With DFT (PBEsol), we obtain for tetragonal KHBr2 (space group No. 140) (+3% shear, axes [001] and [100]) a harmonic average of the effective mass of holes over crystal directions of 0.974 mₑ, an elastic strain energy of 0.406 meV per atom and a shear component of the stress tensor of 0.158 GPa.
With PET-OMat-S (machine-learned potential), we obtain for cubic CePt (space group No. 221) a formation energy from the elements of -0.96 eV atom⁻¹. When CePt (Cmcm) is measured, the formation enthalpy is -207.6 kJ/mol (298 K, high temperature calorimetry).